First-principles data

When TiNbAl6 [P4/mmm] is calculated with r2SCAN meta-GGA, the average atomic basin volume of titanium from Bader analysis is 12.1 Å³, the average atomic basin volume of niobium from Bader analysis is 20.5 Å³ and the average atomic basin volume of aluminum from Bader analysis is 15.5 Å³.
When Y8PdGa2 [C2/m] is calculated with r2SCAN meta-GGA, the average atomic basin volume of yttrium from Bader analysis is 23.1 Å³, the average atomic basin volume of palladium from Bader analysis is 39.4 Å³ and the average atomic basin volume of gallium from Bader analysis is 37.8 Å³.
When C2H8NNaO6P2 [P-1] is calculated with r2SCAN+rVV10, the average atomic basin volume of sodium from Bader analysis is 8.8 Å³, the average atomic basin volume of carbon from Bader analysis is 9.4 Å³, the average atomic basin volume of phosphorus from Bader analysis is 3.5 Å³, the average atomic basin volume of oxygen from Bader analysis is 17.7 Å³, the average atomic basin volume of nitrogen from Bader analysis is 11.5 Å³ and the average atomic basin volume of hydrogen from Bader analysis is 3.6 Å³.
When ordered Hf0.5Ti0.5O2 [P21212] is calculated with r2SCAN meta-GGA, the average atomic basin volume of hafnium from Bader analysis is 9.9 Å³, the average atomic basin volume of titanium from Bader analysis is 7.0 Å³ and the average atomic basin volume of oxygen from Bader analysis is 12.6 Å³.
We ran r2SCAN meta-GGA on BaCuP [P-6m2] and found that its average atomic basin volume of barium from Bader analysis is 25.9 Å³, its average atomic basin volume of copper from Bader analysis is 17.2 Å³ and its average atomic basin volume of phosphorus from Bader analysis is 26.7 Å³.
When Ca2Pt2In3Ge [Cm] is calculated with r2SCAN meta-GGA, the average atomic basin volume of calcium from Bader analysis is 13.9 Å³, the average atomic basin volume of platinum from Bader analysis is 26.9 Å³, the average atomic basin volume of indium from Bader analysis is 23.6 Å³ and the average atomic basin volume of germanium from Bader analysis is 20.8 Å³.
When Ra2EuUO6 [P21/c] is calculated with r2SCAN meta-GGA, the average atomic basin volume of radium from Bader analysis is 27.4 Å³, the average atomic basin volume of europium from Bader analysis is 15.7 Å³, the average atomic basin volume of uranium from Bader analysis is 14.6 Å³ and the average atomic basin volume of oxygen from Bader analysis is 15.1 Å³.
When Sr2PdGe2 [C2/m] is calculated with r2SCAN meta-GGA, the average atomic basin volume of strontium from Bader analysis is 20.4 Å³, the average atomic basin volume of palladium from Bader analysis is 27.4 Å³ and the average atomic basin volume of germanium from Bader analysis is 30.7 Å³.
We ran r2SCAN meta-GGA on Fe4Pd15Sn [P4/mmm] and found that its average atomic basin volume of iron from Bader analysis is 10.9 Å³, its average atomic basin volume of palladium from Bader analysis is 15.7 Å³ and its average atomic basin volume of tin from Bader analysis is 15.3 Å³.
When LaCu9Si4 [I4/mcm] is calculated with r2SCAN meta-GGA, the average atomic basin volume of lanthanum from Bader analysis is 20.8 Å³, the average atomic basin volume of copper from Bader analysis is 12.1 Å³ and the average atomic basin volume of silicon from Bader analysis is 14.5 Å³.
We ran r2SCAN meta-GGA on CaPd3Sb [Imma] and found that its average atomic basin volume of calcium from Bader analysis is 13.6 Å³, its average atomic basin volume of palladium from Bader analysis is 20.6 Å³ and its average atomic basin volume of antimony from Bader analysis is 23.7 Å³.
We ran r2SCAN+U on NiMnSc2O6 [P21/c] and found that its average atomic basin volume of nickel from Bader analysis is 8.2 Å³, its average atomic basin volume of manganese from Bader analysis is 6.5 Å³, its average atomic basin volume of scandium from Bader analysis is 8.4 Å³ and its average atomic basin volume of oxygen from Bader analysis is 11.2 Å³.
When Y2NiGe6 [Amm2] is calculated with r2SCAN meta-GGA, the average atomic basin volume of yttrium from Bader analysis is 15.5 Å³, the average atomic basin volume of nickel from Bader analysis is 14.3 Å³ and the average atomic basin volume of germanium from Bader analysis is 21.2 Å³.
When Sr2NiCmO6 [Fm-3m] is calculated with r2SCAN+U, the average atomic basin volume of strontium from Bader analysis is 16.6 Å³, the average atomic basin volume of nickel from Bader analysis is 7.5 Å³, the Bader basin volume averaged over Cm sites is 13.2 Å³ and the average atomic basin volume of oxygen from Bader analysis is 12.9 Å³.
When Ra2GdPaO6 [Fm-3m] is calculated with r2SCAN meta-GGA, the average atomic basin volume of radium from Bader analysis is 27.9 Å³, the average atomic basin volume of gadolinium from Bader analysis is 14.1 Å³, the average atomic basin volume of protactinium from Bader analysis is 15.2 Å³ and the average atomic basin volume of oxygen from Bader analysis is 15.4 Å³.
When Y2ScCu2 [P4/mbm] is calculated with r2SCAN meta-GGA, the average atomic basin volume of yttrium from Bader analysis is 17.8 Å³, the average atomic basin volume of scandium from Bader analysis is 19.9 Å³ and the average atomic basin volume of copper from Bader analysis is 27.8 Å³.
We ran r2SCAN meta-GGA on Ca2BN2Br [R-3m] and found that its average atomic basin volume of calcium from Bader analysis is 13.3 Å³, its average atomic basin volume of boron from Bader analysis is 3.8 Å³, its average atomic basin volume of nitrogen from Bader analysis is 23.0 Å³ and its average atomic basin volume of bromine from Bader analysis is 34.6 Å³.
We ran r2SCAN+rVV10 on Bi2CuMnSe5 [Cmc21] and found that its average atomic basin volume of bismuth from Bader analysis is 24.5 Å³, its average atomic basin volume of copper from Bader analysis is 13.3 Å³, its average atomic basin volume of manganese from Bader analysis is 11.8 Å³ and its average atomic basin volume of selenium from Bader analysis is 28.0 Å³.
We ran r2SCAN meta-GGA on PdCl3 (palladium(III) chloride) [C2/c] and found that its average atomic basin volume of palladium from Bader analysis is 13.9 Å³ and its average atomic basin volume of chlorine from Bader analysis is 26.2 Å³.
We ran r2SCAN meta-GGA on InZrF5 [C2/c] and found that its average atomic basin volume of indium from Bader analysis is 31.0 Å³, its average atomic basin volume of zirconium from Bader analysis is 10.0 Å³ and its average atomic basin volume of fluorine from Bader analysis is 17.3 Å³.
When HgSnPo [P4/nmm] is calculated with r2SCAN+rVV10, the average atomic basin volume of mercury from Bader analysis is 29.5 Å³, the average atomic basin volume of tin from Bader analysis is 26.8 Å³ and the average atomic basin volume of polonium from Bader analysis is 37.3 Å³.
When Cs2RbK3H6 [C2/m] is calculated with r2SCAN+rVV10, the average atomic basin volume of cesium from Bader analysis is 40.1 Å³, the average atomic basin volume of rubidium from Bader analysis is 31.4 Å³, the average atomic basin volume of potassium from Bader analysis is 24.5 Å³ and the average atomic basin volume of hydrogen from Bader analysis is 20.5 Å³.
We ran r2SCAN+rVV10 on RbBiBeS3 [P21/m] and found that its average atomic basin volume of rubidium from Bader analysis is 27.1 Å³, its average atomic basin volume of bismuth from Bader analysis is 22.3 Å³, its average atomic basin volume of beryllium from Bader analysis is 2.2 Å³ and its average atomic basin volume of sulfur from Bader analysis is 32.5 Å³.
When Cu3FeCr8Se16 [P-4m2] is calculated with r2SCAN meta-GGA, the average atomic basin volume of copper from Bader analysis is 15.0 Å³, the average atomic basin volume of iron from Bader analysis is 13.8 Å³, the average atomic basin volume of chromium from Bader analysis is 10.6 Å³ and the average atomic basin volume of selenium from Bader analysis is 26.3 Å³.
When Ni14CuAs [Amm2] is calculated with r2SCAN meta-GGA, the average atomic basin volume of nickel from Bader analysis is 10.6 Å³, the average atomic basin volume of copper from Bader analysis is 10.2 Å³ and the average atomic basin volume of arsenic from Bader analysis is 13.8 Å³.
When Mg4PdPtSi2 [P-6m2] is calculated with r2SCAN meta-GGA, the average atomic basin volume of magnesium from Bader analysis is 6.3 Å³, the average atomic basin volume of palladium from Bader analysis is 32.0 Å³, the average atomic basin volume of platinum from Bader analysis is 35.9 Å³ and the average atomic basin volume of silicon from Bader analysis is 21.3 Å³.
When C4H7CuNO5 [P21/c] is calculated with r2SCAN+rVV10, the average atomic basin volume of nitrogen from Bader analysis is 10.0 Å³, the average atomic basin volume of hydrogen from Bader analysis is 4.1 Å³, the average atomic basin volume of copper from Bader analysis is 10.5 Å³, the average atomic basin volume of carbon from Bader analysis is 6.4 Å³ and the average atomic basin volume of oxygen from Bader analysis is 16.0 Å³.
When BaSn2O3 [Cmcm] is calculated with r2SCAN meta-GGA, the average atomic basin volume of barium from Bader analysis is 25.9 Å³, the average atomic basin volume of tin from Bader analysis is 24.8 Å³ and the average atomic basin volume of oxygen from Bader analysis is 16.5 Å³.
We ran r2SCAN meta-GGA on RbSn [I41/acd] and found that its average atomic basin volume of rubidium from Bader analysis is 33.6 Å³ and its average atomic basin volume of tin from Bader analysis is 50.8 Å³.
We ran r2SCAN+rVV10 on Sr2CaSnO [P4/mmm] and found that its average atomic basin volume of strontium from Bader analysis is 19.6 Å³, its average atomic basin volume of calcium from Bader analysis is 15.5 Å³, its average atomic basin volume of tin from Bader analysis is 55.3 Å³ and its average atomic basin volume of oxygen from Bader analysis is 16.6 Å³.
We ran r2SCAN meta-GGA on CaMg3Pd4 [P4/mmm] and found that its average atomic basin volume of calcium from Bader analysis is 12.0 Å³, its average atomic basin volume of magnesium from Bader analysis is 5.9 Å³ and its average atomic basin volume of palladium from Bader analysis is 26.8 Å³.
When SrCuInP2 [C2/m] is calculated with r2SCAN meta-GGA, the average atomic basin volume of strontium from Bader analysis is 20.0 Å³, the average atomic basin volume of copper from Bader analysis is 15.7 Å³, the average atomic basin volume of indium from Bader analysis is 23.0 Å³ and the average atomic basin volume of phosphorus from Bader analysis is 31.3 Å³.